crystal & case & functional & remark & excess stress per face along the cell's 5.06 Å edge (positive if tensile) [N/m] & excess stress per face perpendicular to the cell's 5.06 Å edge (positive if tensile) [N/m] & magnitude of the shear excess stress per face along the cell's 5.06 Å edge [N/m] \\
\hline
a free-standing (101) film of 5 cation layers cut from polar orthorhombic (Pca21) ZrO2 & polar axis c, bare, faces named by its polarization as cut & r²SCAN+rVV10 & not checked against measurements; the film left that phase as it relaxed, and what it became depends on the search & -2.47 & 4.14 & 0.85 \\
free-standing (110) slab of tetragonal (P42/nmc) Hf0.5Zr0.5O2 with 6 cation layers & indexed on a 3.6 × 3.6 × 5.2 Å cell, Hf and Zr in alternate planes, with 1 × (3 O replaced by 2 N) on each face per 26 Å² cell & r²SCAN+rVV10 & not checked against measurements; the film left that phase as it relaxed, and what it became depends on the search & -1.09 & 1.29 & 4.55 \\